DFT results

Ge2SiN4 in R3m by PBE+D3 → effective mass of electrons 0.37 m0
LiAuCl2 in R-3m, on the lattice of LiAgCl2 by PBE+D3(BJ) → effective mass of electrons 0.36 m0
Sn$_2$HfGeN$_4$ in Cm, #8, [100] axis strained uniaxially by +2.25% by LAK → effective mass of electrons 0.51 m0
spinel Lu$_2$CdS$_4$ by PBEsol+D3(BJ) → effective mass of electrons 0.20 m0
InGaAl2O6 in R3, #146 by PBE → effective mass of electrons 0.28 m0
KScZr$_2$O$_6$ in P4/mmm, #123 by PBE (remark: doubtful) → effective mass of electrons 0.89 m0
Ga7AlN8 in Cm by PBEsol → effective mass of electrons 0.19 m0
V$_2$MoO$_8$, ultrathin sheet, uniaxial ε = +1% along the shortest lattice translation by PBEsol → effective mass of electrons 0.87 m0
Y$_3$In$_2$Al$_2$GaN$_8$ in Cm, #8, [100] axis strained uniaxially by +1.2% by LDA → effective mass of electrons 0.51 m0
Hf$_3$S$_5$Se in P3m1, #156 by optB88-vdW → effective mass of electrons 0.58 m0
Sc4GaN5 in I4/mmm, on the lattice of Sc4InN5 by PBE (remark: doubtful: the gap is so narrow that the bands may be inverted) → effective mass of electrons 0.24 m0
ordered Sn$_{0.5}$Si$_{0.5}$O$_2$ in Cmmm, #65 by PBE+U → effective mass of electrons 0.26 m0
10H-silicon carbide in P3m1, #156, [0001] axis strained uniaxially by -2% by GFN1-xTB (tight binding) → effective mass of electrons 0.61 m0 [experimental value: unstrained SiC (α, wurtzite, P63mc): electron mass 0.6 m_e]
GaAlO3 in R3c by mBJ → effective mass of electrons 0.39 m0
Mo$_4$S$_3$Se$_2$Te$_3$ in Pm, #6, (001)-plane biaxial strain: +3%, cell clamped out of plane by LDA (remark: doubtful) → effective mass of electrons 0.62 m0
SrPbTi2O6 in P4/mmm by RPBE (remark: doubtful) → effective mass of electrons 0.66 m0
MgZn$_2$O$_3$ in P3m1, #156, (0001) biaxial strain, ε = +3% by vdW-DF-C09 → effective mass of electrons 0.20 m0
omeiite (OsAs2) in Pnnm, +1.5% biaxial strain in the (010) plane, other dimensions held by PBE → effective mass of electrons 0.30 m0
SiCO$_4$ in C2, #5 by PBE → effective mass of electrons 3.54 m0
cubic perovskite calcium hafnate in Pm$\bar{3}$m, #221 by vdW-DF → effective mass of electrons 0.54 m0
HfZrSi$_2$O$_8$ in Immm, #71 by PBEsol+U → effective mass of electrons 0.55 m0
Al$_3$P$_2$As in P3m1, #156 by PBE+D3 → effective mass of electrons 0.33 m0
GaScAl$_2$O$_6$ in R3, #146, (0001) biaxial strain, ε = -2.25% by LDA → effective mass of electrons 0.47 m0
InGa$_3$Se$_2$S$_2$ in P3m1, #156, (0001)-plane biaxial strain: +3%, cell clamped out of plane by LDA → effective mass of electrons 0.09 m0